First-principles data

Task: estimate the PBE+D3 result for a (0 1 0)-oriented surface of demicheleite-(I) (BiSI) (6.2 Å film) (remark: doubtful: it includes the strain energy of another functional's geometry).
Answer: surface energy σ 0.57 J/m^2

Q: What does PBE give for substitutional O in cubic C in Fd-3m (1 in 54)?
A: The lattice parameter a is 3.589 angstrom, the average distance from the impurity site to the 4 nearest atoms is 1.728 angstrom and the relative change in volume per atom is 1.346 %.